Simulation summary

ZnBaAsF (P4/nmm) by DFT (r2SCAN) (remark: without LO-TO splitting) => highest optical phonon frequency at Γ 276 1/cm
Sr4SbAs (Cmcm) by DFT (r2SCAN) (remark: without LO-TO splitting) => highest optical phonon frequency at Γ 164 1/cm
WAlGaO6 (P-31c), in the unit cell of InAlWO6 by DFT (r2SCAN) => computed E_gap 2.56 eV
Sn2NiCuPd (P3m1) by optB86b-vdW => formation energy from the elements -0.19 eV/atom